1. tetragonal La3Pd2Cu (P4/mmm): DFT-r2SCAN intraband plasma frequency 4.13 eV, RMS Fermi velocity 4.87 ×10⁵ m/s, product of electrical resistivity ρ and carrier mean free path λ 15.0 ×10⁻¹⁶ Ω m², smallest principal plasma frequency 3.58 eV, highest plasma frequency ω_p in any direction 4.38 eV, ρλ product along the best axis 13.1 ×10⁻¹⁶ Ω m²